KPF6 (potassium hexafluorophosphate) (R-3) by r²SCAN => avg. on-site spring constant k of K 30 N/m, avg. on-site spring constant k of P 880 N/m, avg. on-site spring constant k of F 230 N/m
MnGe2Te4 (R-3m) by r2SCAN+rVV10 => avg. on-site spring constant k of Mn 99 N/m, avg. on-site spring constant k of Ge 79 N/m, avg. on-site spring constant k of Te 83 N/m
Fe2O5P (C2/c) by r2SCAN+U => avg. on-site spring constant k of Fe 183 N/m, avg. on-site spring constant k of P 997 N/m, avg. on-site spring constant k of O 309 N/m
VMnCuS4 (Imma) by r²SCAN => avg. on-site spring constant k of Cu 93 N/m, avg. on-site spring constant k of Mn 159 N/m, avg. on-site spring constant k of V 126 N/m, avg. on-site spring constant k of S 139 N/m
ZrInCuS3 (P21/m) by r²SCAN => avg. on-site spring constant k of Cu 74 N/m, avg. on-site spring constant k of In 16 N/m, avg. on-site spring constant k of Zr 162 N/m, avg. on-site spring constant k of S 113 N/m
Ag2AlBO4 (I-4) by r²SCAN => avg. on-site spring constant k of Ag 61 N/m, avg. on-site spring constant k of Al 423 N/m, avg. on-site spring constant k of B 418 N/m, avg. on-site spring constant k of O 297 N/m
MgTiWP3O12 (Cc) by r2SCAN+U => avg. on-site spring constant k of Mg 98 N/m, avg. on-site spring constant k of Ti 315 N/m, avg. on-site spring constant k of W 525 N/m, avg. on-site spring constant k of P 1003 N/m, avg. on-site spring constant k of O 353 N/m
c-zirconium(IV) nitride by r²SCAN => avg. on-site spring constant k of Zr 290 N/m, avg. on-site spring constant k of N 212 N/m
RhF4 (rhodium tetrafluoride) (P21/c) by r2SCAN+rVV10 => avg. on-site spring constant k of Rh 663 N/m, avg. on-site spring constant k of F 169 N/m
Nb3Cl8 (triniobium octachloride) (P-3m1) by r2SCAN+rVV10 => avg. on-site spring constant k of Nb 313 N/m, avg. on-site spring constant k of Cl 116 N/m
Ag3Gd2CsSe5 (Cmcm) by r2SCAN+rVV10 => avg. on-site spring constant k of Cs 33 N/m, avg. on-site spring constant k of Ag 50 N/m, avg. on-site spring constant k of Gd 105 N/m, avg. on-site spring constant k of Se 98 N/m
monoclinic silver carbonate by r²SCAN => avg. on-site spring constant k of Ag 88 N/m, avg. on-site spring constant k of C 815 N/m, avg. on-site spring constant k of O 372 N/m